DD-RSH-CAM run on InSb, C interstitial defect (Cᵢ) finished: r_min(C–Sb), charge state q = 0 = 2.17 Å